- sphalerite-type Zn0.67Mg0.33O with Sn occupying 4.17% of the cation sublattice and compensating vacancies occupying 4.17% of it, zero pressure, one Zn28Mg16Sn2O48 SQS: HSE06 on r2SCAN+rVV10 geometries (remark: this method missed its lab check) calculated bandgap (counting any defect levels) 2.5 eV
- MgZnO2 (Pmc21) with Ta replacing 6.25% of the Mg atoms, i.e. 1.3×10²¹ Ta atoms per cm³, ordered alloy, periodic array of neutral dopants, at the undoped r2SCAN lattice, site symmetry 1, no spin-orbit coupling: DFT-r2SCAN (remark: not checked against measurements; another form is close in energy, and other methods may prefer it) calculated mean energy of the in-gap impurity band above the valence band maximum 2.17 eV, calculated low-energy edge of the impurity band in the forbidden gap, measured from the VB top 1.87 eV, calculated top of the impurity band in the band gap, measured from the valence band maximum 2.23 eV, proportion of in-gap impurity band states occupied by electrons 100 %, Ta contribution to the impurity band in the band gap 29 %, proportion of the impurity-induced gap states on the tantalum atom's nearest neighbours 16 %